First-principles data

## α-cristobalite SiO2(101) slab bearing 4.9 single silanols (≡Si-OH) per square nanometer of surface, band of the O-H stretch of OH bonded to La (one mode per cell) at the reacting site after the step La-O-H* + HfCl4 → La-O-HfCl3* + HCl (earlier: LaCp3 binds at O-H and loses Cp as CpH, then H2O replaces the grafted group's Cp with OH, releasing CpH (twice)), in-plane cell area of 1.6 nm²
r2SCAN+rVV10 results
remark: not checked against measurements; the product may have lower forms
infrared intensity I⊥ (per cell, field perpendicular to the surface plane): 27 km/mol

## clean (2 × 1) Si(001) surface, band of the wag of GeH2 bonded to two Ge (one mode per cell) at the reacting site after the step Ge2H6(g) → Ge2H5* + H* (at neighbouring atoms of two dimers in one row (bare Si and bare Ge)), in-plane cell area of 2.4 nm²
rev-vdW-DF2 results
remark: not checked against measurements; the product may have lower forms
infrared intensity I⊥ (per cell, field perpendicular to the surface plane): 42 km/mol

## β-Si3N4(0001) with 6.0 NH2/nm² and 6.0 NH/nm², band of the rock of NH2 bonded to Si (mixed with the Si-N stretch of NH2 bonded to Si; motion of the slab's own bonds; the lower in wavenumber of 2 such; one mode per cell) at the reacting site after the step N-H* + N-Hf(NH2)3* → (N)2Hf(NH2)2* + NH3 (earlier: HfCl4 binds at N-H and loses Cl as HCl, then NH3 replaces the grafted group's Cl with NH2, releasing HCl (three times)), in-plane cell area of 1.5 nm²
PBEsol results
remark: not checked against measurements; the product may have lower forms; less sure, as it couples to atoms that were held; rough, from few k-points
IIR per cell (in-plane, x + y): 67 km/mol